DFT (PBE) predicts that the (110) surface plane of Fe3Al (Fm-3m, #225) (6.1 Å film) has a mean nearest-neighbour (NN) spacing of 2.465 Å, a separation of the film's two opposite outermost atomic planes of 4.272 Å and a smallest interatomic separation of 2.420 Å.

DFT (PBEsol) predicts that ordered In0.5Ga0.5P (P3m1, #156) has a length of lattice vector a of 3.986 Å, a c-axis lattice parameter of 6.593 Å, a calculated density of 4.512 g cm⁻³, a mean nearest-neighbour (NN) spacing of 2.405 Å and a smallest interatomic separation of 2.356 Å.

DFT (PBE) predicts that a neutral Ti vacancy (12-fold site) in Ti2CSi (Pmm2) (under +0.8% of biaxial strain in the (001) plane (on the ordered crystal's own axes), 32-atom cell) has an average DOS within approximately ±0.4 eV of the Fermi level of 0.643 states/eV per atom.

SCAN predicts that FeSi-type CoSi (remark: doubtful: it includes the strain energy of another functional's geometry) has a formation energy of -0.54 eV atom⁻¹. When it is measured, the formation enthalpy is -0.52 eV/atom (FeSi type).

DFT (PBE) gives BiSeCl (Pnma, #62) a length of lattice vector a of 12.88 Å, a b of 4.158 Å, a c-axis lattice parameter of 7.803 Å, a calculated density of 5.139 g cm⁻³, a mean nearest-neighbour (NN) spacing of 2.861 Å and a smallest interatomic separation of 2.817 Å.

revPBE predicts that the (111) surface of antifluorite Mg2Sn (Fm-3m) (15.7 Å film) (remark: doubtful: it includes the strain energy of another functional's geometry) has a surface formation energy of 0.42 J m⁻².

DFT (PBEsol) gives the (010) surface plane of TiNb2CN2 (Imm2, #44) (4.3 Å film) a mean nearest-neighbour (NN) spacing of 2.109 Å, a separation of the film's two opposite outermost atomic planes of 2.382 Å and a smallest interatomic separation of 2.065 Å.

DFT (PBE) gives a film, in (001) orientation, of Cu2Sb (about 12 Å thick, with Sn for the outermost Sb) an average DOS within approximately ±0.2 eV of the Fermi level of 0.358 states/eV per atom.